WNb₂ReSe₈ in Pmm2, No. 25 | rVV10 | DOS within ~0.4 eV of EF 0.320 states/eV per atom